Computed values

* ordered Ga0.25Al0.75P0.5As0.5(11-20) (P3m1), t_film = 9.8 Å: DFT-LDA electron affinity χ 4.0 eV
* L12 Rh3Zr, substitutional hafnium on the zirconium site, on 1 of 8 sublattice sites: AM05 (remark: doubtful: it includes the strain energy of another functional's geometry) ΔE_sub -0.3 eV
* Bi2PoSe2 (R3m): PET-MAD-S 1.6+D3(BJ) (machine-learned potential) C44 19.30 GPa, Poisson's ratio (Hill) 0.288
* AgNCO (P21/m), Ni substituting for Ag, 1 in 8: DD-RSH-CAM (remark: doubtful) theoretical largest Eg near the Fermi energy 4.376 eV
* Bi2Pt3Se2 (I2_13), substitutional tellurium on the selenium site, on 1 of 8 sublattice sites: optB88-vdW density of states within about 0.4 eV of the Fermi energy 0.279 states/eV per atom
* AsSb3Te3 (C2/m), neutral antimony-on-arsenic antisite, 42-atom cell, chemical potentials of the pure elements: rev-vdW-DF2 (remark: doubtful: it includes the strain energy of another functional's geometry) defect formation energy 0.0 eV
* GdPtSi(110) (I4_1md), t_film = 4.3 Å: DFT (PBEsol) net spin moment 2.3 μ_B/atom
* YHOSe (P21/m), (100) surface, 15.4 Å film: r2SCAN+D3(BJ)-ATM electron affinity χ 2.9 eV
* Ag4RhSc5 (P4/mmm), substitutional titanium on the scandium site (next to 8 Ag), on 1 of 20 sublattice sites: MACE-MPA-0 (machine-learned potential) ΔE_sub 0.9 eV
* Zr2InAl (Pmmm), (110) surface, 10.0 Å film: HSE03 vacuum work function 4.1 eV
* ordered Cd0.25Hg0.5Zn0.25S (R3m), neutral missing sulfur atom (next to 1 Hg and 3 Zn), 32-atom cell, chemical potentials of the pure elements: PET-OMAD-S+D3(BJ) (machine-learned potential) defect formation energy 2.4 eV
* Al2Co2NiPt(110) (P4mm), t_film = 3.9 Å: r2SCAN meta-GGA density of states within about 0.2 eV of the Fermi energy 0.521 states/eV per atom, spin polarization P close to the Fermi level -8.30 %, maximum local spin moment 1.819 Bohr magnetons